compound  symmetry  theory  result
Nb7ZnS16  P2/c, monoclinic  r²SCAN+rVV10  D_calc 4.29 g/cm³; cohesive energy (E_coh) 5.16 eV atom⁻¹
Sr10O25As6  P-6, hexagonal  DFT-r2SCAN  D_calc 4.40 g/cm³; E_hull (compound itself excluded from the hull) 15 meV atom⁻¹; cohesive energy (E_coh) 5.12 eV atom⁻¹
Ti2ZrSc2N5  R-3m, rhombohedral  DFT-PBEsol  D_calc 5.50 g/cm³; E_hull (compound itself excluded from the hull) 30 meV atom⁻¹; DOS at the Fermi level 0.28 per eV per atom
TiGe2O6  C2/c, monoclinic  DFT-r2SCAN  D_calc 3.65 g/cm³; cohesive energy (E_coh) 5.52 eV atom⁻¹